## O diffusion along the coincidence interface of Ru(0001) with N-terminated WC-type TaN(0001), matched at 16:13 surface cells, rotated by 13.9°, TaN strained by 2.2% and 2.2%
DFT (r2SCAN) results
remark: this method missed its lab check; an idealized interface
substitutional O energy relative to the most stable O site there: 0.00 eV
relative energy of interstitial O, referenced to the most stable O state there: 1.33 eV

## O migration along the N-terminated Rh(111)/TiN(111) coincidence interface, matched at 16:13 surface cells, rotated by 13.9°, TiN strained by -0.4% and -0.4%
RPBE results
remark: the same calculation in r2SCAN missed its lab check; an idealized interface
substitutional O energy relative to the most stable O site there: 0.00 eV

## O diffusion along the bcc Ta Σ3[1-10](111) STGB
DFT-PBEsol results
remark: the same calculation in r2SCAN missed its lab check
substitutional O energy relative to the most stable O site there: 0.55 eV
relative energy of interstitial O, referenced to the most stable O state there: 0.00 eV

## O diffusion along the coincidence interface of Cu(111) with Ru(0001), matched at 13:12 surface cells, rotated by 16.1°, Ru strained by -2.7% and -2.7%
RPBE results
remark: the same calculation in r2SCAN missed its lab check; an idealized interface; metastable, as the host can rebuild around the defect
substitutional O energy relative to the most stable O site there: 0.38 eV

## grain boundary diffusion of O along the Σ3(112)[1-10] symmetric tilt boundary of fcc Ir
DFT (r2SCAN) results
remark: this method missed its lab check
substitutional O energy relative to the most stable O site there: 0.07 eV
relative energy of interstitial O, referenced to the most stable O state there: 0.00 eV